Calculated properties

MnVAsP [#156], at 4.5 GPa by optB86b-vdW → net magnetic moment μ 0.35 μB per atom
B2 RuAl by SevenNet-l3i5 (machine-learned potential) (remark: without LO-TO splitting) → highest Γ-point phonon frequency 237 cm^-1